First-principles data

## aqueous conversion of [Cu(C3H3O4)(H2O)4]⁺ (square pyramidal, doublet, ligand bound by 1 carboxyl O, protonated at carboxyl O) to [Cu(C3H3O4)(H2O)5]⁺ (octahedral, doublet, ligand bound by 1 carboxyl O, protonated at carboxyl O), balanced by liquid water; ligand, in any protonation state: malonate
r2SCAN-D4/SMD//B3LYP-D4 with no outer waters results
remark: not checked against measurements
standard Gibbs energy change (ΔG°, 25 °C): 4.6 kJ mol⁻¹

## tetragonal PbTiO3 [P4mm], C on Ti's site
r2SCAN with HSE06 band edges results
remark: a charge may not be stable; the host's gap is unsure; the carriers probably lie mostly on the host's atoms
transition level ε(2+/0) measured from the VBM: 0.11 eV
transition level ε(2+/0) measured down from the CBM: 2.95 eV